Q: What does r2SCAN+rVV10 give for KNaZnCl4 in No. 11?
A: The nearest neighbours (Zn–Cl) is 2.23 Å, the nearest neighbours (Na–Cl) is 2.78 Å and the nearest neighbours (K–Cl) is 3.02 Å.

Q: What does r²SCAN give for Y2Pd4InGe3 in P-4m2?
A: The nearest neighbours (Pd–Ge) is 2.40 Å, the nearest neighbours (Pd–In) is 2.64 Å and the nearest neighbours (Y–Ge) is 3.19 Å.

Q: What does r2SCAN+rVV10 give for C8H16Ag2N8Pt in No. 2?
A: The nearest neighbours (N–H) is 1.02 Å, the nearest neighbours (C–H) is 1.09 Å, the nearest neighbours (C–N) is 1.16 Å, the nearest neighbours (Ag–C) is 2.04 Å and the nearest neighbours (Pt–N) is 2.05 Å.

Task: estimate the r²SCAN result for CaGaSn in No. 194.
Answer: nearest neighbours (Ga–Sn) 2.74 Å, nearest neighbours (Ca–Ga) 2.98 Å and nearest neighbours (Ca–Sn) 3.29 Å

Q: What does r²SCAN give for CaCrAs2 in No. 166?
A: The nearest neighbours (Cr–As) is 2.57 Å and the nearest neighbours (Ca–As) is 2.95 Å.

Q: What does r²SCAN give for La3Zn2 in No. 123?
A: The nearest neighbours (La–Zn) is 3.21 Å and the nearest neighbours (La–La) is 3.70 Å.

Q: What does r²SCAN give for YPtAu2 in Cmcm?
A: The nearest neighbours (Au–Au) is 2.74 Å, the nearest neighbours (Pt–Au) is 2.74 Å and the nearest neighbours (Y–Pt) is 2.90 Å.

Q: What does r²SCAN give for pseudo-hollandite RbCr5Se8?
A: The nearest neighbours (Cr–Se) is 2.49 Å and the nearest neighbours (Rb–Se) is 3.54 Å.

Q: What does r²SCAN give for lithium ytterbium polyphosphate in No. 15?
A: The nearest neighbours (P–O) is 1.49 Å, the nearest neighbours (Li–O) is 1.96 Å and the nearest neighbours (Yb–O) is 2.24 Å.

Task: estimate the r²SCAN result for SrAg3Ge2 in C2/m.
Answer: nearest neighbours (Ge–Ge) 2.41 Å, nearest neighbours (Ag–Ge) 2.61 Å and nearest neighbours (Sr–Ge) 3.28 Å

Q: What does r²SCAN give for TlAcW2O8 in No. 15?
A: The nearest neighbours (W–O) is 1.78 Å, the nearest neighbours (Ac–O) is 2.52 Å and the nearest neighbours (Tl–O) is 2.83 Å.

Task: estimate the r²SCAN result for AcAg2O4 in No. 15.
Answer: nearest neighbours (Ag–O) 2.01 Å and nearest neighbours (Ac–O) 2.61 Å